## Gd,F-codoped t-Hf0.5Zr0.5O2 (P42/nmc) with 6.25% Gd on the cation sublattice and 3.12% F on the anion sublattice, fully relaxed, single Hf15Zr15Gd2O62F2 SQS
DFT (PBEsol) results
remark: the same calculation in r2SCAN+rVV10 missed its lab check
average low-frequency dielectric constant at constant strain: 50.5
ε_min^S (static, smallest principal value): 20.9
intermediate principal static dielectric constant (strain-clamped): 63.1
largest principal static dielectric constant at fixed strain: 67.4

## tetragonal (P42/nmc) HfO2 with N on 6.25% of the anion sites and compensating vacancies on 3.12% of the O sites, stress-free, Hf32O58N4 cell
hybrid DFT (HSE06) results
remark: the same calculation in r2SCAN+rVV10 missed its lab check; the tetragonal cell is distorted, and is tetragonal only on average
average low-frequency dielectric constant at constant strain: 29.2
ε_min^S (static, smallest principal value): 20.3
intermediate principal static dielectric constant (strain-clamped): 33.0
largest principal static dielectric constant at fixed strain: 34.4

## charge-compensated Al/Y co-doped polar orthorhombic ZrO2 (Pca2_1) with Al on 6.25% and Y on 6.25% of cation sites and vacancies on 3.12% of O sites, fully relaxed, single Zr28Al2Y2O62 SQS
DFT (r2SCAN) results
remark: a more distorted form of the stress-free polar phase is lower
average low-frequency dielectric constant at constant strain: 26.0
clamped static relative permittivity along a (long axis): 20.4
static relative permittivity εr along the b axis at constant strain: 28.2
static dielectric constant along the polar c axis at fixed strain: 29.5

## monoclinic HfO2 of space group P21/c doped with Ta at a 3.12% cation-site fraction and N at a 1.56% anion-site fraction, fully relaxed, single Hf31TaO63N SQS
DFT (LDA) results
average low-frequency dielectric constant at constant strain: 17.8
ε_min^S (static, smallest principal value): 14.4
intermediate principal static dielectric constant (strain-clamped): 18.6
largest principal static dielectric constant at fixed strain: 20.4

## rutile TiO2 supercell (16 formula units) with 1 Sc substituting for Ti and 1 F for O, Cm symmetry, lowest in energy of the configurations tested, zero-stress cell, axes as in ideal rutile (a ≤ b), single domain at constant strain and 0 K
DFT (LDA) results
remark: the same calculation in r2SCAN+rVV10 missed its lab check; functionals disagree on how polar it is; the cell is polar, so this may be a frozen ferroelectric's response; undoped rutile TiO2 comes out much too soft
average static dielectric constant: 251
zero-frequency relative permittivity along a: 195
total (electronic + ionic) dielectric constant along b: 195
static relative permittivity along the c axis: 362

## P42/nmc ZrO2 containing 6.25 cation% Y, 3.12 cation% Si and compensating vacancies on 1.56% of O sites, fully relaxed, single Zr29Y2SiO63 SQS
DFT (LDA) results
remark: the same calculation in r2SCAN+rVV10 missed its lab check
average low-frequency dielectric constant at constant strain: 33.6
ε_min^S (static, smallest principal value): 24.5
intermediate principal static dielectric constant (strain-clamped): 35.7
largest principal static dielectric constant at fixed strain: 40.6

## tetragonal (P42/nmc) phase of HfO2 doped with Cd on 6.25% of cation sites, with 3.12% of the O sites vacant for charge compensation, fully relaxed, single Hf30Cd2O62 SQS
DFT (r2SCAN) results
remark: the same calculation in r2SCAN+rVV10 missed its lab check; the tetragonal cell is distorted, and is tetragonal only on average
average low-frequency dielectric constant at constant strain: 27.9
ε_min^S (static, smallest principal value): 24.2
intermediate principal static dielectric constant (strain-clamped): 28.2
largest principal static dielectric constant at fixed strain: 31.5

## Y/Ta co-substituted Hf0.5Zr0.5O2 (monoclinic, P21/c) with cation fractions of 6.25% and 6.25%, respectively, coherent with the (001) plane of the polar phase at 0% biaxial strain, in its own most stable orientation, one SQS supercell (Hf14Zr14Y2Ta2O64)
r2SCAN+rVV10 results
remark: not checked against measurements
average low-frequency dielectric constant at constant strain: 19.0
clamped static out-of-plane κ for the long axis along the film normal and the 2-fold axis in the film plane: 15.7
tr(ε∞)/3: 4.77
ε_min^S (static, smallest principal value): 15.4
intermediate principal static dielectric constant (strain-clamped): 20.4
largest principal static dielectric constant at fixed strain: 21.1